{"formula": "(2×2)-O_hcp/Ru(0001) at θ_O = 0.25", "case": "surface Ru atom (bonded to 9 Ru, and to Cl of the adsorbate; 1.2 Å below the adsorbate-free surface's top heavy atom; one of 3 alike) beside the adsorbed product of the step Si2Cl6 → SiCl3* + SiCl3* (SiCl3 = trichlorosilyl), coverage 0.99 per nm²", "xc": "PBEsol ΔSCF on r2SCAN+rVV10 geometries", "remark": "its lab check passed, but had no case like this; the product may have lower forms", "core-level Ru 3d5/2 binding energy (from the Fermi level, calibrated to one measured line) [eV]": 279.70, "core-level Ru 3d5/2 binding-energy shift (relative to the substrate's own line) [eV]": -0.29}